Within HSE03, NaLiMgMn3O8 (R3m) (remark: doubtful: it includes the strain energy of another functional's geometry) is found to have a mixing energy relative to Li2MgMn3O8 and Na2MgMn3O8 in the R-3m structure of 5.533 meV per atom.